With r2SCAN, we obtain for monoclinic gadolinium titanium tantalate (No. 14) an E of 208 GPa.
Calculations on triclinic Ba$_{20}$OTe$_{19}$ (No. 2) with r2SCAN+rVV10 yield an E of 44 GPa.
Calculations on rhombohedral Hf$_{2}$Ga$_{4}$Sc$_{3}$NaN$_{10}$ (No. 160) with r2SCAN yield an E of 250 GPa.
Calculations on triclinic AlMg$_{2}$Sr$_{2}$LiN$_{4}$ (No. 1) with r2SCAN yield an E of 165 GPa.
Calculations on LiCa7Mg16F48 (P1) with r2SCAN yield an E of 82 GPa.
Calculations on orthorhombic PdBa$_{2}$GeSi$_{2}$ (No. 25) with r2SCAN+rVV10 yield an E of 90 GPa.
With r2SCAN, we obtain for FeCoB8 (P2/m) an E of 453 GPa.
With r2SCAN+rVV10, we obtain for Sn2(OH)Cl2F3 (P1) an E of 40 GPa.
With r2SCAN, we obtain for triclinic V$_{7}$TaAl$_{6}$Ga$_{3}$Zn$_{14}$CuN$_{32}$ (No. 1) an E of 207 GPa.
With r2SCAN, we obtain for orthorhombic Ir$_{2}$W (No. 63) an E of 521 GPa.
Calculations on orthorhombic ordered Ga$_{0.5}$Al$_{0.5}$Te (No. 36) with r2SCAN+rVV10 yield an E of 34 GPa.
With r2SCAN, we obtain for Li7Sr8Mg3Ga8Al14N31 (P1) an E of 203 GPa.